Compound, Space group, Functional, Remark, net magnetization [μ_B/atom]
Ta₁₂Re₄PdSe₂, I4/mmm, r2SCAN meta-GGA, the magnetic order is undecided, 0.0
Gd4W4Os11, R-3m, r2SCAN meta-GGA, -, 1.4